At the mBEEF level, hexagonal MoRu5 (P-6m2, #187) shows a DOS near EF (about ±0.4 eV) of 0.887 states/eV per atom.
According to r²SCAN+rVV10, hexagonal As2Ca6Ni (10-10) (P-62m, #189) (film thickness 6.8 Å) (remark: doubtful: it includes the strain energy of another functional's geometry) has a surface energy γ of 0.64 J m-2.
At the PBEsol level, tetragonal Co2Fe3Rh (110) (P4/mmm, #123) (film thickness 8.1 Å) shows a magnetic moment per atom of 2.18 μB per atom.
According to PBEsol, a Hf_Cu center in orthorhombic Ba2CuO3 (Immm, #71) (1-in-5 replacement) (remark: doubtful: two programs disagree under PBEsol) has a substitution energy E_sub of -4.51 eV.
At the HISS level, monoclinic Cu2GeO3 (010) (Cc, #9) (film thickness 15.9 Å) (remark: doubtful: the cells may differ in a second way, such as a distortion that only some of them made, so their differences needn't come from the stated change) shows an IP of 6.89 eV.
At the vdW-DF2 level, rhombohedral Mo4Nb3 (R-3, #148) (remark: doubtful: it includes the strain energy of another functional's geometry) shows a formation energy per atom of -0.06 eV/atom.
According to HSE06, a Te_Br center (2-fold site) in orthorhombic Br3CdIn (Pnma, #62) (1-in-24 replacement) has a lattice parameter along the a axis of 10.07 Å, a lattice parameter b of 4.157 Å, a unit cell dimension c of 15.59 Å, an average of the 2 shortest interatomic distances from the doping site of 2.855 Å and an atomic volume change ΔΩ/Ω0 of 1.007 %.
According to PBEsol, Sc4BiTe3 (Cmmm) has a DOS near EF (about ±0.4 eV) of 0.649 states/eV per atom.
According to HSE06, a V_Ga⁰ center (next to 4 P) in triclinic Al2Ga2NP3 (P1, #1) (32 atoms per supercell) has a computed widest DOS gap near the Fermi level EF of 0.452 eV and a computed HOMO-LUMO energy gap ΔEHL of 0.000 eV.
At the HSE06 level, a (110)-oriented film of I2Pb3S2 (slab thickness of about 12 Å, surface indexed in the ordered cell) shows an IP of 5.75 eV.
According to PBEsol, orthorhombic Mn3P (001) (Cmcm, #63) (film thickness 5.2 Å) (remark: not the ground state; doubtful) has a surface energy γ of 2.74 J m-2.
At the HSE06 level, rhombohedral KScSe2 (11-20) (R3m, #160) (film thickness 9.8 Å) shows a surface energy γ of 0.51 J m-2.
At the r²SCAN level, a P_Si center (site 3 of 7) in monoclinic Ge5Si7 (Pm, #6) (1-in-14 replacement) shows a lattice parameter along the a axis of 5.492 Å, a lattice parameter b of 3.927 Å, a unit cell dimension c of 11.69 Å, an average of the 4 shortest interatomic distances from the doping site of 2.367 Å and an atomic volume change ΔΩ/Ω0 of -0.775 %.
According to AM05, a Ti_Si⁰ center (next to 5 Si, 1 Ti, 3 W and 1 Zr) in orthorhombic ordered Zr0.5Ti0.5WSi4 (C222, #21) (24 atoms per supercell) has a DOS near EF (about ±0.4 eV) of 0.354 states/eV per atom.
According to SevenNet-l3i5 (machine-learned potential), tetragonal B2Co2Mg (I4/mmm, #139) has a Voigt–Reuss–Hill shear modulus of 59.14 GPa, an E_VRH of 159.6 GPa, a single-crystal elastic constant C11 of 291.1 GPa, a single-crystal elastic constant C12 of 160.9 GPa, a single-crystal elastic constant C13 of 113.6 GPa and a single-crystal elastic constant C33 of 248.0 GPa.
According to r²SCAN, tetragonal Au2InPd (100) (I-4m2, #119) (film thickness 8.2 Å) has a workfunction of 4.61 eV.
At the GAM level, a Se_N center (next to 2 Nb and 4 Zr) in tetragonal N5Nb2TiZr2 (I4mm, #107) (1-in-25 replacement) shows a DOS near EF (about ±0.4 eV) of 0.424 states/eV per atom.
According to mTASK, an Al_Cr⁰ center in rhombohedral AlCr3Mn2Se8 (R-3m, #166) (28 atoms per supercell) has a net μ_spin per cell of 35 Bohr magnetons and a highest spin moment of any atom of 4.564 Bohr magnetons.
According to PBEsol+SOC, A15 SnV3 has a DOS near EF (about ±0.4 eV) of 1.395 states/eV per atom.
At the LDA level, tetragonal Ni2Pd5 (100) (I4/mmm, #139) (film thickness 5.4 Å) shows a DOS near EF (about ±0.2 eV) of 1.987 states/eV per atom, a spin polarization around the Fermi energy of -39.54 % and a highest spin moment of any atom of 0.868 Bohr magnetons.
At the PBEsol level, triclinic ordered Ni5Si0.5Ge0.5 (P-1, #2) shows a formation energy per atom of -0.26 eV/atom.
At the HSE06 level, Y2AuP2O (C2/m) (remark: doubtful: the average over energy may be far from the value at the Fermi level itself, and can even change the other way) shows a DOS near EF (about ±0.4 eV) of 0.043 states/eV per atom.
At the LDA level, tetragonal VW2 (001) (I4/mmm, #139) (film thickness 9.2 Å) shows a DOS near EF (about ±0.2 eV) of 1.533 states/eV per atom.
At the r²SCAN+SOC level, tetragonal PtSi2Ti2 (100) (P4/mbm, #127) (film thickness 15.4 Å) shows a DOS near EF (about ±0.2 eV) of 0.620 states/eV per atom.